Within r2SCAN+rVV10, the reaction C6H5S* + H2 → PhSH + H* at a full inhibitor layer of benzenethiol (bound by PhSH → C6H5S* + ½ H2; 5.4 per nm²) on bare Cu(111) (1.48 nm² cell) is found to have a H–S separation at the saddle point for the bond that forms of 1.68 Å, a H-H distance at the transition state, for a bond that the reaction breaks of 1.07 Å, a S-Cu interatomic distance at the TS geometry (min. of 3 bonds broken in the reaction) of 2.34 Å, a longest sulfur–copper distance in the transition state among the 3 such bonds broken in the reaction of 2.69 Å, a lower bound on the imaginary frequency along the reaction coordinate at the transition state of 1010 1/cm and a ZPE contribution to the energy of the transition state measured from the separated reactants of 0.00 eV.